[r2SCAN+rVV10] rhombohedral Ca3Te2 (R-3m): ε′(633 nm) = 5.3, imaginary part of the dielectric constant at a wavelength of 633 nm = 3.5
[r²SCAN] ZrTiSbAs (P-6m2): ε′(633 nm) = 5.0, imaginary part of the dielectric constant at a wavelength of 633 nm = 19
[r²SCAN] orthorhombic Ga3RuMg2 (Cmcm): ε′(633 nm) = 6.7, imaginary part of the dielectric constant at a wavelength of 633 nm = 20
[r2SCAN+rVV10] Sr3Ag2Sb3 (Cmcm): ε′(633 nm) = 8.5, imaginary part of the dielectric constant at a wavelength of 633 nm = 9.0
[r²SCAN] tetragonal Rh4MgSr2As3 (P-4m2): ε′(633 nm) = 0.20, imaginary part of the dielectric constant at a wavelength of 633 nm = 16
[r²SCAN] hexagonal ZnAg5 (P-62m): ε′(633 nm) = -23, imaginary part of the dielectric constant at a wavelength of 633 nm = 5.1
[r²SCAN] tetragonal Ga4InZn3Sr2 (P-4m2): ε′(633 nm) = 1.2, imaginary part of the dielectric constant at a wavelength of 633 nm = 20
[r²SCAN] Ca3Cu2Au4 (C2/m): ε′(633 nm) = -5.3, imaginary part of the dielectric constant at a wavelength of 633 nm = 14